{"formula": "orthorhombic BiVO4(010)/cubic Si(110) interface", "xc": "r2SCAN+rVV10 with HSE06 band edges", "Ev(BiVO4) - Ev(Si) [eV]": -2.63, "Ec(BiVO4) - Ec(Si) [eV]": -0.199}
{"formula": "cubic HfO2(110)/monoclinic TaON(100) interface", "xc": "r2SCAN+rVV10 with HSE06 band edges", "Ev(HfO2) - Ev(TaON) [eV]": 0.111, "Ec(HfO2) - Ec(TaON) [eV]": 2.47}
{"formula": "hexagonal GaN(0001)B/orthorhombic SrH2(001) interface, fit 2", "xc": "r2SCAN+rVV10 with HSE06 band edges", "Ev(GaN) - Ev(SrH2) [eV]": 1.99, "Ec(GaN) - Ec(SrH2) [eV]": 0.975}
{"formula": "zircon-type ThSiO4(100)/orthorhombic Cu2ZnSiS4(010) interface", "xc": "r2SCAN+rVV10 with HSE06 band edges", "Ev(ThSiO4) - Ev(Cu2ZnSiS4) [eV]": -2.89, "Ec(ThSiO4) - Ec(Cu2ZnSiS4) [eV]": 1.21}
{"formula": "TiO2(112) [I4_1/amd]/chalcopyrite CaGeN2(001) interface", "xc": "r2SCAN+rVV10 with HSE06 band edges", "Ev(TiO2) - Ev(CaGeN2) [eV]": -2.30, "Ec(TiO2) - Ec(CaGeN2) [eV]": -2.72}
{"formula": "P63/mmc MoS2(0001) on Fm-3m K2SiF6(111)", "xc": "r2SCAN+rVV10 with HSE06 band edges", "Ev(MoS2) - Ev(K2SiF6) [eV]": 3.96, "Ec(MoS2) - Ec(K2SiF6) [eV]": -4.80}
{"formula": "cubic CaTe(100)/cubic BaF2(111) interface", "xc": "r2SCAN+rVV10 with HSE06 band edges", "Ev(CaTe) - Ev(BaF2) [eV]": 5.60, "Ec(CaTe) - Ec(BaF2) [eV]": -1.21}
{"formula": "P63mc GaN(11-20) on C2/c NdNbO4(010)", "xc": "r2SCAN+rVV10 with HSE06 band edges", "remark": "4f levels left out", "Ev(GaN) - Ev(NdNbO4) [eV]": 1.72, "Ec(GaN) - Ec(NdNbO4) [eV]": -0.264}